Computed values

Formula	Case	Functional	Remark	Partial charge of the attacked strontium from Bader analysis [e]	Bader effective charge of the departing O atom [e]
amorphous SrTiO3	reaction Sr-O + HCl → Sr-Cl + H-O of one molecule with one Sr-O bond, at one 2.48 Å bond picked for a low transition state, with the attacked Sr bonded to 7 O, and the leaving O to 1 Ti and 3 Sr at angles of 96°, 98° and 156° to the bond, before the molecule comes	r2SCAN+rVV10	a learned potential made the glass	1.65	-1.27